## polar orthorhombic hafnium dioxide (space group Pca21, No. 29), complex of a substitutional magnesium impurity at the hafnium site and an oxygen vacancy
PBE0 results
remark: the host may rearrange around Mg_Hf–v_O(+2); the host may rearrange around Mg_Hf(0)
pairing energy (Mg(Hf)^{0} + V(O)^{2+} → (Mg(Hf)-V(O))^{2+}, energy cost of separating the pair): 1.59 eV

## monoclinic zirconium oxide, complex of a substitutional carbon impurity at the oxygen site and a substitutional strontium impurity at the zirconium site
PBE0 results
remark: C_O–Sr_Zr(+4) is lower with its parts further apart; the host may rearrange around C_O–Sr_Zr(+4); C_O–Sr_Zr(+4) may not be converged; C_O(+6) may not be converged
pairing energy (C(O)^{6+} + Sr(Zr)^{2-} → (C(O)-Sr(Zr))^{4+}, energy cost of separating the pair): 2.79 eV

## corundum (aluminium oxide), complex of a substitutional magnesium impurity at the aluminum site and an aluminum vacancy
PBE0 results
remark: Mg_Al–v_Al(+2) can rearrange into a lower defect; the host may rearrange around Mg_Al–v_Al(+2); Mg_Al–v_Al can rearrange into a lower defect; v_Al(+2) can rearrange into a lower defect; the host may rearrange around v_Al(+2); v_Al can rearrange into a lower defect
pairing energy (Mg(Al)^{0} + V(Al)^{2+} → (Mg(Al)-V(Al))^{2+}, energy cost of separating the pair): 0.85 eV

## diamond cubic elemental silicon (space group Fd-3m, No. 227), complex of substitutional tin and the fluorine interstitial
r2SCAN meta-GGA results
pairing energy (Sn(Si)^{0} + F(i)^{+} → (Sn(Si)-F(i))^{+}, energy cost of separating the pair): -0.11 eV
pairing energy (Sn(Si)^{0} + F(i)^{-} → (Sn(Si)-F(i))^{-}, energy cost of separating the pair): 0.09 eV

## beta-gallia (space group C2/m, No. 12), complex of a substitutional lithium impurity at the gallium site and a substitutional lithium impurity at the gallium site
r2SCAN meta-GGA results
remark: the host may rearrange around Li_Ga–Li_Ga(+2)
pairing energy (Li(Ga)^{+} + Li(Ga)^{+} → (Li(Ga)-Li(Ga))^{2+}, energy cost of separating the pair): 0.96 eV

## hexagonal gallium(III) nitride, complex of the fluorine interstitial and the fluorine interstitial
HSE06 hybrid DFT results
remark: the host may rearrange around F_i–F_i(0); F_i can rearrange into a lower defect
pairing energy (neutral defects, energy cost of separating the pair): 2.24 eV

## α-quartz silicon dioxide (space group P3221, No. 154), complex of a substitutional boron impurity at the silicon site and the copper interstitial
PBE0 results
pairing energy (B(Si)^{0} + Cu(i)^{+} → (B(Si)-Cu(i))^{+}, energy cost of separating the pair): 2.35 eV
pairing energy (B(Si)^{-} + Cu(i)^{+} → (B(Si)-Cu(i))^{0}, energy cost of separating the pair): 1.56 eV

## indium gallium zinc oxide (space group P2/m, No. 10), zinc divacancy, ordered alloy phase
HSE06 hybrid DFT results
remark: v_Zn–v_Zn can rearrange into a lower defect; the host may rearrange around v_Zn(+1); a lower state of v_Zn(+1) may be missing
pairing energy (V(Zn)^{2-} + V(Zn)^{+} → (V(Zn)-V(Zn))^{-}, energy cost of separating the pair): 1.44 eV

## c-indium sesquioxide, complex of a substitutional carbon impurity at the oxygen site and a substitutional tungsten impurity at the indium site
HSE06 hybrid DFT results
remark: the host may rearrange around C_O–W_In(+8); C_O–W_In(+8) may not be converged; C_O(+6) may not be converged; a level of C_O–W_In may be missing
pairing energy (Fermi level at the host's own trapped hole's level, energy cost of separating the pair): -6.15 eV

## ordered Hf0.5Zr0.5O2 (space group Pc, No. 7), complex of a substitutional aluminum impurity at the zirconium site and a substitutional silicon impurity at the hafnium site, ordered alloy phase
HSE06 hybrid DFT results
remark: the host may rearrange around Al_Zr–Si_Hf(+1)
pairing energy (Al(Zr)^{0} + Si(Hf)^{+} → (Al(Zr)-Si(Hf))^{+}, energy cost of separating the pair): 0.52 eV

## 4H-carborundum, complex of a substitutional aluminum impurity at the silicon site and the fluorine interstitial
HSE06 hybrid DFT results
pairing energy (Al(Si)^{-} + F(i)^{+} → (Al(Si)-F(i))^{0}, energy cost of separating the pair): 1.25 eV
pairing energy (Al(Si)^{-} + F(i)^{-} → (Al(Si)-F(i))^{2-}, energy cost of separating the pair): -0.15 eV